Simulation summary

With harmonic transition-state theory on r2SCAN+rVV10//rev-vdW-DF2, we obtain for the reaction CHCHCHCCCHO* → CCHCHCCCHO* + H* on Rh(211) (remark: the same calculation in rev-vdW-DF2 missed its lab check on barriers; the slab's lower magnetic state isn't used) a lg(k$_{fwd}$/s⁻¹) at 200 °C of 10.7, a lg(k$_{fwd}$/s⁻¹) at 300 °C of 11.1, a lg(k$_{fwd}$/s⁻¹) at 400 °C of 11.4 and a log10(k$_{rev}$/s⁻¹) at 300 °C, per site at unit coverages of 5.9.

Calculations on a substitutional Pt impurity at a lattice site 3.9 Å beneath the (100) surface of Pd with rev-vdW-DF2 yield a height of Pt relative to the top atomic plane of the clean surface of -3.87 Å, an off-centre displacement of the platinum atom of 0.01 Å, a Pt–Pd nearest-neighbour distance of 2.76 Å, a partial charge on Pt from Bader analysis of -0.15 e and a largest host-lattice atomic displacement u$_{max}$ of 0.02 Å.

Calculations on Al on Zn's site near the interface of amorphous Al2O3 on amorphous InGaZn4O7 (6.7 Å into the amorphous InGaZn4O7 from interface 1) with r2SCAN (remark: one site in one model; shallow levels aren't counted) yield an equilibrium charge state over the entire bandgap of amorphous InGaZn$_{4}$O$_{7}$ of 1 e.

With RPBE-D3//r2SCAN+rVV10, we obtain for OH/GaN(10$\bar{1}$0), clean surface (coverage 1.01 per nm², intact) (remark: not checked against measurements) an E$_{ads}$ (negative for stable adsorption) of -2.64 eV.